Ta3Mn2 (space group I4/mmm) by DFT-r2SCAN -> volume per atom 14.9 Å³ per atom
Ru2Si (space group Pnma) by DFT-r2SCAN -> ΔH_f -0.40 eV per atom